Computed values

According to rev-vdW-DF2, solid Au(PCl3)Cl (molecular crystal, space group P21/c, 4 formula units per primitive cell) has a d_avg(Au–Cl) of 2.303 Å, a d_avg(Au–P) of 2.228 Å, a smallest intermolecular Cl–Cl separation of 3.23 Å, a minimum intermolecular Cl–P distance of 4.00 Å and a smallest intermolecular Au–Au separation of 3.05 Å.